Calculations on RbMg4Bi2Sb (P4/mmm) with r²SCAN+rVV10 yield an effective mass of holes in the a–b plane of 1.1 mₑ and a c-axis hole mass m_h,c of 0.27 mₑ.

With r²SCAN+rVV10, we obtain for HgB2C8N8 (P-3m1) an effective mass of holes in the a–b plane of 6.8 mₑ.

Calculations on CdS6I2 (C2/m) with r²SCAN+rVV10 yield a c-axis hole mass m_h,c of 1.4 mₑ and a hole effective mass along b of 14 mₑ.

With r2SCAN meta-GGA, we obtain for Ho2CrS4 (Pca21) a hole effective mass along b of 1.5 mₑ, a hole effective mass along the a axis of 4.0 mₑ and a c-axis hole mass m_h,c of 4.6 mₑ.

Calculations on K2BiScTe4 (potassium bismuth scandium telluride) (P2/m) with r²SCAN+rVV10 yield an effective hole mass along a direction 2° from the a axis of 0.91 mₑ, a hole effective mass along b of 1.1 mₑ and a hole mass 2° off the ab-plane normal of 5.3 mₑ.

Calculations on Dy3S2Cl5 (Pnma) with r2SCAN meta-GGA yield a hole effective mass along the a axis of 0.45 mₑ and a c-axis hole mass m_h,c of 3.5 mₑ.

With r2SCAN meta-GGA, we obtain for KLi2BO3 (Pnma) a hole effective mass along b of 3.4 mₑ.

With r²SCAN+rVV10, we obtain for Ag3PuBr7 (silver plutonium bromide) (Cm) a hole effective mass m_h* at 23° from [001] of 2.1 mₑ, a hole effective mass along b of 2.5 mₑ and a m_h* at 2° from [10−1] of 8.9 mₑ.

Calculations on Ba5HfN4F2 (Amm2) with r2SCAN meta-GGA yield a hole effective mass along b of 0.88 mₑ, a c-axis hole mass m_h,c of 0.98 mₑ and a hole effective mass along the a axis of 18 mₑ.

Calculations on C22H12Cl2N2O (P-1) with r²SCAN+rVV10 yield a hole effective mass at 19° from the b axis of 33 mₑ and an effective hole mass along a direction 21° from the a axis of 45 mₑ.

With r²SCAN+U, we obtain for molybdenum trifluoride (MoF3) (R-3c) an effective mass of holes in the a–b plane of 22 mₑ and a c-axis hole mass m_h,c of 10 mₑ.

Calculations on SrTm2S4 (Pnma) with r2SCAN meta-GGA yield a hole effective mass along the a axis of 0.48 mₑ, a c-axis hole mass m_h,c of 1.4 mₑ and a hole effective mass along b of 2.5 mₑ.

With r2SCAN meta-GGA, we obtain for Na2CeP2 (sodium cerium phosphide) (P-3m1) an effective mass of holes in the a–b plane of 1.6 mₑ and a c-axis hole mass m_h,c of 2.4 mₑ.

With r2SCAN meta-GGA, we obtain for Ca5Si2N6 (C2/c) an effective hole mass along a direction 8° from the a axis of 0.62 mₑ, a hole mass 8° off the ab-plane normal of 1.6 mₑ and a hole effective mass along b of 6.0 mₑ.

Calculations on Li4CrNbO6 (lithium chromium niobium oxide) (C2) with r²SCAN+U yield an effective hole mass along a direction 2° from the a axis of 28 mₑ and a hole effective mass along b of 35 mₑ.

Calculations on CsAc2(IO6)(O2) (P2/m) with r2SCAN meta-GGA yield a hole effective mass along b of 1.2 mₑ and a hole effective mass along the a axis of 2.2 mₑ.

With r²SCAN+rVV10, we obtain for EuBi3O4Cl4 (Pmm2) a hole effective mass along the a axis of 1.0 mₑ, a hole effective mass along b of 1.2 mₑ and a c-axis hole mass m_h,c of 35 mₑ.

Calculations on K3SmHo2Te6 (potassium samarium holmium telluride) (C2/m) with r²SCAN+rVV10 yield a hole effective mass along b of 0.37 mₑ, a hole effective mass along the a axis of 0.37 mₑ and a hole effective mass perpendicular to the ab plane of 2.2 mₑ.

With r²SCAN+rVV10, we obtain for La4CoCl5 (C2/m) a hole effective mass along b of 1.1 mₑ, a m_h* at 16° from [10−1] of 2.8 mₑ and a valence-band hole effective mass at an angle of 23° to the reciprocal axis a* of 8.2 mₑ.

Calculations on Ca2GaAlO5 (Ima2) with r2SCAN meta-GGA yield a c-axis hole mass m_h,c of 0.70 mₑ and a hole effective mass along b of 1.3 mₑ.

With r²SCAN+U, we obtain for Li4CrNbW2O12 (P1) a hole effective mass at 9° from the b axis of 4.2 mₑ and an effective hole mass along a direction 9° from the a axis of 9.3 mₑ.

With r2SCAN meta-GGA, we obtain for Na2Hg3S4 (Pbca) a hole effective mass along b of 0.74 mₑ, a hole effective mass along the a axis of 1.3 mₑ and a c-axis hole mass m_h,c of 30 mₑ.

Calculations on RbMgBrCl2 (P4/mmm) with r²SCAN+rVV10 yield an effective mass of holes in the a–b plane of 2.9 mₑ and a c-axis hole mass m_h,c of 0.84 mₑ.

With r²SCAN+rVV10, we obtain for Ba2MgGa2As4 (barium magnesium gallium arsenide) (C2/m) a hole effective mass m_h* at 6° from [001] of 0.22 mₑ, a valence-band hole effective mass at an angle of 6° to the reciprocal axis a* of 3.3 mₑ and a hole effective mass along b of 4.4 mₑ.

With r2SCAN meta-GGA, we obtain for wurtzite ZnO (P63mc) an effective mass of holes in the a–b plane of 1.6 mₑ and a c-axis hole mass m_h,c of 2.7 mₑ. Experimentally, ZnO (P63mc) has a hole mass of 0.59 m_e (wurtzite, in the basal plane, A valence band) and a hole mass of 0.59 m_e (wurtzite, along c, B valence band).

With r2SCAN meta-GGA, we obtain for LiCa7Ge3H3 (Pnma) a c-axis hole mass m_h,c of 2.8 mₑ, a hole effective mass along b of 3.5 mₑ and a hole effective mass along the a axis of 5.5 mₑ.

With r²SCAN+rVV10, we obtain for Ag2AtF·H2O (P21) a hole effective mass along b of 0.20 mₑ, an effective hole mass along a direction 3° from the a axis of 2.3 mₑ and a hole mass 3° off the ab-plane normal of 8.8 mₑ.

With r²SCAN+rVV10, we obtain for aluminum thiophosphate (AlPS4) (P-1) an effective hole mass along a direction 12° from the a axis of 1.1 mₑ, a m_h* at 12° from [01−1] of 2.2 mₑ and a m_h* at 20° from [011] of 4.3 mₑ.

With r²SCAN+rVV10, we obtain for BaIn2Te2Se2 (Cccm) a c-axis hole mass m_h,c of 0.40 mₑ, a hole effective mass along the a axis of 1.5 mₑ and a hole effective mass along b of 4.6 mₑ.

Calculations on Sr3Fe2WO9 (C2/m) with r²SCAN+U yield a hole effective mass along b of 0.99 mₑ, a hole effective mass m_h* at 3° from [001] of 1.2 mₑ and a valence-band hole effective mass at an angle of 3° to the reciprocal axis a* of 6.6 mₑ.

Calculations on Li2Pb3Se4 (lithium lead selenide) (C2/m) with r²SCAN+rVV10 yield a hole mass 14° off the ab-plane normal of 0.28 mₑ, a hole effective mass along b of 0.40 mₑ and an effective hole mass along a direction 14° from the a axis of 0.45 mₑ.

With r²SCAN+rVV10, we obtain for In2HfBr6 (indium hafnium bromide) (R-3) an effective mass of holes in the a–b plane of 1.1 mₑ and a c-axis hole mass m_h,c of 1.4 mₑ.